Computed values

Compound & Symmetry & System & Functional & Remark & E$_{f}$ [eV] \\
\hline
Ca$_{3}$Cu$_{2}$Zn$_{2}$P$_{4}$ & P$\bar{3}$m1, trigonal & neutral missing P atom (v$_\text{P}$) (3-fold site), 33-atom cell, from the pure elements & r2SCAN & - & 4.6 \\
BaZrWN4 & P21/m & neutral W-on-Zr antisite, 28-atom cell, from the pure elements & r2SCAN & - & 5.2 \\
In$_{2}$GaAl$_{3}$N$_{6}$ & R3, rhombohedral & neutral missing N atom (v$_\text{N}$) (site 1 of 4), 48-atom cell, from the pure elements & r2SCAN+rVV10 & - & 4.7 \\
Ba$_{3}$LaAu$_{4}$ & P4/mmm, tetragonal & neutral Au on the La site (Au$_\text{La}$), 32-atom cell, from the pure elements & vdW-DF & doubtful: it includes the strain energy of another functional's geometry & 1.2 \\
Zr$_{2}$Pt$_{3}$Si$_{4}$ & P2$_{1}$/c, monoclinic & neutral Si on the Pt site (Si$_\text{Pt}$) (7-fold site), 36-atom cell, from the pure elements & r2SCAN+SOC & doubtful: it includes the strain energy of another functional's geometry & 2.2 \\
Pd$_{2}$Au$_{3}$In & Fddd, orthorhombic & neutral missing In atom (v$_\text{In}$), 36-atom cell, from the pure elements & SevenNet-0 (machine-learned potential) & - & 1.8 \\
BaPdSn$_{3}$ & I4mm, tetragonal & neutral missing Sn atom (v$_\text{Sn}$) (8-fold site), 25-atom cell, from the pure elements & PET-MAD-S 1.6 (machine-learned potential) & - & 1.3 \\
RuIrO$_{4}$ & Cmmm, orthorhombic & neutral Ru on the Ir site (Ru$_\text{Ir}$), 24-atom cell, from the pure elements & N12 & - & -0.7 \\
Nb2Ga3Al3 & P-4m2 & neutral Ga-on-Nb antisite, 32-atom cell, from the pure elements & BEEF-vdW & - & 3.0 \\
MgZr$_{2}$Pt$_{2}$ & P4/mbm, tetragonal & neutral interstitial H (H$_\text{i}$), 30-atom cell, from the pure elements & PBEsol & - & -0.5 \\
Mg4AlNbO8 & F-43m & neutral Al vacancy, 56-atom cell, from the pure elements & MACE-MPA-0 (machine-learned potential) & - & 12.4 \\
CaY$_{2}$SnN & P4/mmm, tetragonal & neutral interstitial B (B$_\text{i}$), 30-atom cell, from the pure elements & r2SCAN & - & 1.1 \\